Simulation summary

HSE06 gives the (Vac(Ge)–P(Si)) defect complex in zinc blende Si0.5Ge0.5 (#216) (an ordered alloy, net spin 1 μB at charge 0 and 0 μB at charge -1) (remark: the same atoms are lower as another defect; such values missed their lab check) an emission bandwidth at 0 K for electron capture by a center of charge 0 of 0.07 eV and a spectral width of the emission at T = 0 K (h⁺ capture, initial q = -1) of 0.04 eV.
harmonic transition-state theory on rev-vdW-DF2 gives F loss from SiCl2F* to give SiCl2* and F* on the Si-terminated (210) facet of HfSi (axis convention b < c < a) (remark: this method missed its lab check on barriers) a log10(k1/s⁻¹), forward step, T = 200 °C of 6.9, a log10(k1/s⁻¹), forward step, T = 300 °C of 8.0, a log10(k1/s⁻¹), forward step, T = 400 °C of 8.7 and a log10 of the reverse rate constant in s⁻¹ at 300 °C, per site at unit coverages of 7.4.
harmonic transition-state theory on r2SCAN+rVV10//rev-vdW-DF2 predicts that the conversion of Ru(cyclo[CCHCHCHCHCH])* to Ru* and cyclo[CCHCHCHCHCH]* on RuAl(110) with both Al and Ru in the terminating layer (remark: the same calculation in rev-vdW-DF2 missed its lab check on barriers; an adsorbate's ring lies on the surface, and has nearly left its metal; the saddle has no imaginary mode on a rigid slab; the slab's lower magnetic state isn't used) has a log10(k1/s⁻¹), forward step, T = 200 °C of -1.5, a log10(k1/s⁻¹), forward step, T = 300 °C of 1.0 and a log10(k1/s⁻¹), forward step, T = 400 °C of 2.7.
r²SCAN predicts that the (O(i)–B(Ge)) defect complex in diamond-cubic germanium (#227) (at the measured lattice, charge -1, C1 but nearly Cs symmetry, local vibrational mode: the 2nd highest of 5, shared by the defect's O and B) has a KE(defect O)/KE(mode) of 0.43, a KE(defect B)/KE(mode) of 0.41, a mode KE fraction on one Ge (1.78 Å from defect O) of 0.15 and a displacement angle θ relative to ⟨110⟩ (defect O) of 14 degrees.
r2SCAN+rVV10//rev-vdW-DF2 gives the transfer of one chlorine atom from Al(CH3)2Cl* to the surface, leaving Al(CH3)2*, on Al/Ni-terminated NiAl(110) at an initial coverage of 12.8 Al* per nm² (0.94 nm² cell) (remark: the same calculation in rev-vdW-DF2 missed its lab check on clean surfaces' barriers; an adsorbed state may be short-lived; the surface itself rearranges; further bonds break past the saddle) an Ea,rev (from separately adsorbed products) of 0.07 eV.
LAK on r2SCAN geometries gives heavily cadmium-doped 3C-SiC (F-43m) with 1.56% silicon-site substitution (7.6×10²⁰ cm⁻³) (periodic array of neutral dopants, at the undoped r2SCAN lattice, no spin-orbit coupling) (remark: not checked against measurements) a spin magnetic moment per dopant atom of 2 μB, a local magnetic moment of Cd of 0.20 μB and a magnetic moment on the neighbours of Cd of 0.69 μB.
transition-state theory on HSE06-D3(BJ)//r2SCAN+rVV10 predicts that the etch step (*O)3SiF + CF3(g) → (*O)2SiF(CF3) + *O• (CF3• breaking the Si-O back bond, from the Si side) on (101) face of low cristobalite (SiO2) bearing 4.9 F atoms per nm² (1.63 nm² cell) (remark: this method missed its lab check on barriers; a lower path may exist; semilocal DFT tends to lower or remove radicals' barriers) has a log10 of the forward rate per vacant site (s⁻¹) from the gas at a reactant partial pressure of 1 Torr and 25 °C of -42.6, a log10 of the forward rate per vacant site (s⁻¹) from the gas at a reactant partial pressure of 1 Torr and 250 °C of -23.5, a log10 of the forward rate per vacant site (s⁻¹) from the gas at a reactant partial pressure of 1 Torr and 600 °C of -13.1 and a log base 10 of the per-second reaction rate constant of the adsorbed species at 25 °C of -34.0.
r²SCAN predicts that a single La atom inserted into an amorphous SiN:H network with 20 at.% H (charge +1, mean over cells) (remark: not checked against measurements; the glass is a bond-switching model; a lower path may be missing; the guest binds to a flaw of the glass in some cells) has an activation barrier for moving 10 Å from the ground-state site of 4.57 eV.
PBE0-D3(BJ)/SMD//B3LYP-D4 predicts that Si-H bond breaking by aqueous NH2O⁻ etchant on silicon (Si(SiH3)2(OH)-H cluster model) (3 further explicit waters, etchant at 1 mol/L, associative path) (remark: this method missed its lab check; the change with temperature is unreliable) has a log10 of the Eyring rate constant per bond (s⁻¹) at 80 °C and 1 M etchant of 4.5.
PBEsol gives monoclinic P21/c ZrO2 co-doped with Ca (3.12%) and Nb (6.25%) on the cation sublattice (stress-free, one quasi-random Zr29Nb2CaO64 cell) (remark: not checked against measurements) an energy relative to the polar orthorhombic Pca2_1 phase of -49.4 meV per formula unit.
r²SCAN gives the (Ge(Ga)–Ca(Ga)) defect complex in β-gallium oxide (#12) (charge 0, on the Ga site with 6 O at 1.94 to 2.07 Å and the Ga site with 4 O at 1.84 to 1.87 Å) a Bader charge of one O atom 4.9 Å from the defect center of -1.30 e.
HSE06-D3(BJ)//r2SCAN+rVV10 predicts that the reaction Ni(en)* + 2 Cl* → NiCl2(en)(g) (en = ethylenediamine) at the added Ni atom (originally bonded to 4 Cl) on NiCl2(10-14) + 1 NiCl2 unit (1.44 nm² cell) (remark: not checked against measurements) has a desorption energy of the volatile etch product of 1.97 eV.
r²SCAN predicts that zirconium nitride (ZrN) (#225) (in biaxial tension in (111), equal strains in the plane, free along its normal) has an εzz at εxx = εyy = 0.8% of -0.7 %, an εzz at εxx = εyy = 2% of -1.6 %, an εzz at εxx = εyy = 4% of -3.0 %, an εzz at εxx = εyy = 6% of -4.3 %, an εzz at εxx = εyy = 8% of -5.6 % and an εzz at εxx = εyy = 10% of -6.8 %.
HSE06-D3//r2SCAN+rVV10 predicts that SiH2(NHtBu)2 adsorbed on fluorinated bixbyite In2O3(111), with 3.4 bridging F per nm² (coverage 0.56 per nm², intact) (remark: not checked against measurements; at best metastable, as a reacted form is lower in r2SCAN+rVV10) has an E_ads (negative for stable adsorption) of -2.23 eV.
r²SCAN predicts that F-43m AlSb containing 2.7×10²⁰ cm⁻³ of C_Sb defects (1.56% of Sb sites) (periodic array of neutral dopants, at the undoped r2SCAN+rVV10 lattice, site symmetry -43m) (remark: not checked against measurements) has a mean radius R1 of the first coordination shell of C of 2.046 angstrom, a displacement of the C atom from its ideal lattice site of 0.00 angstrom and an average first-shell distance around the replaced atom in the undoped lattice of 2.667 angstrom.
rev-vdW-DF2 gives CO-for-S substitution in a free-standing octahedral (1T) HfS2 monolayer (remark: the same atoms are lower as another defect; one charge is never the lowest in HSE06 (negative U); such values missed their lab check) a donor level (0/1+) above Ev of 0.36 eV, a donor level (0/1+) below Ec of 0.86 eV and an ε(+1/0) − E_vac of -6.16 eV.
r2SCAN+rVV10 predicts that one S atom on suspended monolayer h-BN containing a six-atom single-ring pore edged by 6 atoms, each terminated with one H (at the transition state for passing through) (remark: bonds of the sheet break open) has a highest harmonic normal-mode frequency of the guest with all host atoms fixed of 474 1/cm, an ω_harm of the guest (2nd highest mode, fixed sheet) of 400 1/cm and an ω_harm of the guest (3rd highest mode, frozen sheet) of 125 1/cm.
r²SCAN gives an In atom (bonded to 5 O; 3.88 Å from the defect) at an O vacancy holding one H (charge -1; as H on metal; the missing O was bonded to 2 In and 2 Ga; nearest metals Ga at 1.6 Å, In at 2.1 Å, Ga at 2.2 Å, In at 2.8 Å and Zn at 3.4 Å) in amorphous multicomponent oxide with In, Ga and Zn cations in a mole ratio of 3:2:1 (remark: such values missed their lab check, which had only other elements; a learned potential made the glass; it may ionize in a larger cell; metals trap two of the electrons, and in HSE06 such forms are almost never as stable as charge +1) a C_Q (e²qQ/h) of ¹¹⁵In of 159 MHz and a ηQ of 0.38.
PBE0-D3(BJ)/SMD//B3LYP-D4 predicts that breaking of the Hf–O bond of cluster Hf(OH)3–OZr(OH)3 (model of doped or mixed HfO2) by OH⁻ ions in water (3 further explicit waters, etchant at 1 mol/L, hydrolysis) (remark: this method missed its lab check; the change with temperature is unreliable; the metal has fewer neighbors than in many solids, so may react far more easily than its film; the metal may hold too few waters; ωB97M-V's barriers on metals are below measured ones; forms with a further bridge, which can be much lower, were left out) has a log10 of the Eyring rate constant per bond (s⁻¹) at 80 °C and 1 M etchant of 4.6.
rev-vdW-DF2 predicts that subsurface F interstitial at the Si-terminated PtSi(011) surface (axes b < a < c, 1.3 F atoms/nm², most stable site 2.37 to 4.73 Å deep) has a largest atomic displacement in the host lattice of 0.68 angstrom and an elastic strain energy stored in the host lattice of 2.13 eV.
r2SCAN+rVV10 gives the polar Pca2₁ phase of Hf0.25Zr0.75O2 with 6.25 cat.% Mg and compensating vacancies on 3.12% of O sites (stress-free, one quasi-random Zr23Hf7Mg2O62 cell) a mean Born dynamical charge of Mg of 2.28 e, a mean Born dynamical charge of Zr of 5.29 e, a mean Born dynamical charge of Hf of 5.20 e and a mean Born dynamical charge of O of -2.62 e.
HSE06 on r2SCAN geometries predicts that Ni_Ga substitutional defect at a 30° Shockley partial with As core in gallium arsenide (GaAs) (#216) (Burgers vector 1/6⟨112⟩, line along ⟨110⟩, glide plane (111), core structure: glide set, with its core atoms paired along the line, one defect per 16.0 Å of line) (remark: the same calculation in r2SCAN missed its lab check in Si; includes the potential of a charged line, which depends on the cell) has a binding energy to the dislocation (positive = attractive) at a Fermi level 0.12 eV above the VBM of 0.64 eV and a binding energy to the dislocation (positive = attractive) at a Fermi level 0.93 eV above the VBM of 0.64 eV.
PW6B95-D3(BJ)//ωB97X-D3(BJ) gives the gas-phase ligand exchange Ir(acac)(cod) + SiH(CH3)3 → IrH(cod) + Si(CH3)3(OC(CH3)(CHC(CH3)(O))) (acac: acetylacetonate, cod: 1,5-cyclooctadiene) (remark: not checked against measurements; one step's saddle wasn't found in DFT) an enthalpy of the singlet transition state for step 2 of 2 relative to the separated reactants at 298 K of 95.7 kJ/mol.
CCSD(T)//ωB97X-D3(BJ) predicts that the gas-phase proton-transfer reaction RhClF5 + HCl → RhCl2F4 + HF (remark: the same calculation in ωB97M-V missed its lab check on transition metals' reaction enthalpies; a species has a lower, rearranged form) has an enthalpy change of the reaction at 298 K of -96.4 kJ/mol.
r²SCAN predicts that an O atom (bonded to 2 In and 1 Zn; 3.90 Å from the defect) at interstitial H (charge -1; as a hydroxyl; nearest metals Zn at 2.5 Å, In at 2.5 Å, Zn at 2.6 Å, In at 2.7 Å and Zn at 2.7 Å) in amorphous ternary oxide containing indium and zinc in a mole ratio of 1 to 3 (remark: not checked against measurements; a learned potential made the glass; it may ionize in a larger cell; metals trap two of the electrons, and in HSE06 such forms are almost never as stable as charge +1; without the cell's charged background, about 0.2 eV higher per unit of positive charge; with the core hole its sign may differ) has an O 1s binding energy shift in the initial-state approximation, relative to the O mean in the pristine film of -0.51 eV and an initial-state ΔBE(O 1s) vs. the same atom without the defect of -0.05 eV.
HSE06 ΔSCF gives a Ge atom (bonded to 2 Si at 2.45 to 2.46 Å and 1 Ge at 2.53 Å; 0.0 Å from the defect's centre; 0.7 Å into the Si0.5Ge0.5 from the interface) at a Ge dangling bond (backed by two Si and one Ge) (charge -1; 0.7 Å into the Si0.5Ge0.5 from the interface) in a stack of unstrained Si0.5Ge0.5(001) with an overlayer of SiO2 (remark: atoms' shifts narrowly missed their lab check; one small model of the interface; the alloy is an ordered stand-in) a defect-induced shift in the Ge 2p binding energy of the same atom of -1.46 eV.
DD-r2SCAN gives the (P(Ge)–N(O)) defect complex in alpha-quartz germanium dioxide (#152) (in its lowest form at each charge) (remark: the pair may not be bound; not checked against measurements) a defect relaxation volume in charge state +1 at EF = E_VBM of -8.7 Å^3 and a defect relaxation volume in charge state +1 at EF = E_CBM of -1.1 Å^3.
PBEsol on r2SCAN geometries predicts that Si on Ti's site (in the electrode's outer plane; nearest its centre are Si at 0.0 Å, C at 2.0 Å and Ti at 2.7 Å) in a stack of monoclinic HfO2(001) between Ti3AlC(001) electrodes (remark: atoms' shifts narrowly missed their lab check; one small model of the interface; atoms move off their sites; the stack's own moments are left out) has an initial-state shift in the 2p binding energy of one titanium atom caused by the defect centered 3.8 Å away of -0.06 eV, an initial-state shift in the 2p binding energy of one titanium atom caused by the defect centered 3.9 Å away of -0.02 eV and an initial-state shift in the 1s binding energy of one oxygen atom caused by the defect centered 4.0 Å away of 0.04 eV.
HSE06 ΔSCF on r2SCAN+rVV10 geometries predicts that a surface O atom (bonded to 3 Zr, and to Zr of the adsorbate; 1.1 Å below the adsorbate-free surface's top heavy atom) beside the adsorbed product of the step O-H* + ZrBr4 → O-ZrBr3* + HBr on hydroxylated monoclinic ZrO2(-111), with 4.5 bridging OH per nm² (coverage 0.75 per nm²) (remark: its lab check passed, but had no case like this; the product may have lower forms) has an O 1s binding energy (referenced to the vacuum level of the adsorbate-free surface, calibrated to one measured line) of 534.49 eV and an O 1s core-level shift with respect to the substrate line of -0.15 eV.
PBE0-D3(BJ)/SMD//B3LYP-D4 gives the aqueous Si(OH)2F-OSi(OH)3 + H3PO4 reaction (Si–O cleavage, SiO2 cluster model) (1 further explicit water, etchant at 1 mol/L, associative path) (remark: this method missed its lab check) a G(reactant complex) − G(separated reactants) at 25 °C of -6.3 kJ/mol, a ΔG of the first intermediate (adduct) vs. separated reactants at 25 °C of 17.5 kJ/mol, a ΔG of TS2 vs. separated reactants (H transfer, 25 °C) of 46.6 kJ/mol, a free energy of intermediate 2 (an adduct) with respect to the isolated reactants at 25 °C of 48.3 kJ/mol, a Gibbs free energy change from the isolated reactants to transition state 3 (silicon–oxygen bond scission) at 25 °C of 52.2 kJ/mol and a ΔG(separated reactants → product complex) at 25 °C of 13.7 kJ/mol.
LAK on r2SCAN geometries predicts that an O atom (bonded to 1 Ga and 3 Zn; 3.20 Å from the defect) at an O vacancy with one H 3.5 Å away (charge -1; as H on metal; the missing O was bonded to 3 In and 1 Zn; the metals nearest to the vacant site are Zn at 1.5 Å, Zn at 1.7 Å, Zn at 1.8 Å, Zn at 2.4 Å and Zn at 3.2 Å) in amorphous form of InGaZnO4 (remark: such values missed their lab check; a learned potential made the glass; metals trap two of the electrons, and in HSE06 such forms are almost never as stable as charge +1; includes a lasting rearrangement of the glass) has a ¹⁷O quadrupolar coupling constant C_Q of 1.51 MHz.
HSE06 (partly with r2SCAN force constants) + T-matrix gives Y(Sn) in rutile tin dioxide (charge -1) (remark: not checked against measurements; the defect's scattering is probably a little low; a charged defect's resonance can depend on the cell's size) a lowest-lying phonon scattering resonance frequency, phase-shift derived, sharp or broad of 2.9 THz.